DFT results

According to r2SCAN+rVV10, SbBr4 (P-43m, no. 215) has an a-axis plasma energy ħω_p of 2.32 eV, a b-axis plasma frequency of 2.32 eV, an ω_p,c of 2.32 eV and an intraband plasma frequency maximised over crystal directions of 2.32 eV.